Calculated properties

- Ir2BiO6 (P-31m), (11-20) slab, film 7.9 angstroms in thickness: PBEsol (remark: not the ground state) electronic density of states near the Fermi level (within about 0.2 eV) 0.714 states/eV per atom, spin polarization near EF 4.13 %, maximum local spin moment 0.164 μB
- CaZn4Al2 (I4/mmm), (1 0 1) slab, film 8.2 angstroms in thickness: optB86b-vdW (remark: doubtful) electronic density of states near the Fermi level (within about 0.2 eV) 0.426 states/eV per atom
- Ti5Mo (P-1), (1 1 0) slab, film 7.9 angstroms in thickness: LDA electronic density of states near the Fermi level (within about 0.2 eV) 1.639 states/eV per atom
- Ni2SnAs (Pmmn), (001) surface, 6.5 Å film: LDA (remark: doubtful) electronic density of states near the Fermi level (within about 0.2 eV) 0.675 states/eV per atom
- WPt5Cu4 (P4/mmm), (1 1 0) slab, film 7.8 angstroms in thickness: PBEsol electronic density of states near the Fermi level (within about 0.2 eV) 0.714 states/eV per atom
- silicon monotelluride (R-3m): r2SCAN-L electronic density of states near the Fermi level (within about 0.2 eV) 0.110 states/eV per atom
- Nb10Mo (C2/m), (0 0 1) slab, film 12.3 angstroms in thickness: PBEsol electronic density of states near the Fermi level (within about 0.2 eV) 1.165 states/eV per atom
- PdNiGeSi (Pmn2_1), (1 0 0) slab, film 6.7 angstroms in thickness: PBEsol electronic density of states near the Fermi level (within about 0.2 eV) 0.411 states/eV per atom
- MgIn3Sn2, (010) thin film, film thickness ~14 Å, plane indexed on the ordered lattice, Ga replacing the outermost Sn atoms: TM (remark: doubtful) electronic density of states near the Fermi level (within about 0.2 eV) 0.496 states/eV per atom
- SrGa6 (P4/nbm), (1 0 1) slab, film 9.5 angstroms in thickness: r²SCAN (remark: doubtful) electronic density of states near the Fermi level (within about 0.2 eV) 0.343 states/eV per atom
- CaMgAuAl (C2/m), (0 0 1) slab, film 22.7 angstroms in thickness: optPBE-vdW (remark: doubtful) electronic density of states near the Fermi level (within about 0.2 eV) 0.530 states/eV per atom
- HfNiGe2 (Pmn2_1), (1 0 0) slab, film 5.8 angstroms in thickness: PBEsol electronic density of states near the Fermi level (within about 0.2 eV) 0.617 states/eV per atom